Simulation summary

trigonal GaB2As3 (space group P3m1), neutral Li_i, 24-atom supercell, referenced to the pure elements by PBEsol → E_form 0.98 eV
Ga2Se3, (010)-oriented film, slab thickness of about 12 Å by HSE06@PBE → ionization energy 5.92 eV